Calculated properties

We ran HSE06 hybrid DFT on the (F_O + F_i) complex in monoclinic zirconium dioxide (charge +1, spin 1/2, on the O site with 3 Zr at a mean 2.09 Å, about C1 symmetry, nucleus: Zr with 7 O at 2.06 to 2.27 Å, 2.16 Å from the atom with the most spin) (remark: the isotropic part is numerically unsure by about 3 MHz; the isotropic part lacks core polarization) and found that its ⁹¹Zr hyperfine interaction tensor eigenvalue closest to zero is 9.67 MHz, its A(⁹¹Zr) principal value (middle in magnitude) is 10.8 MHz and its largest-magnitude principal value of the ⁹¹Zr hyperfine tensor is 11.8 MHz.